DFT results

Within DFT-r2SCAN, CsFeAlH₆ (P312, no. 149) is found to have a computed band gap of 1.7 eV.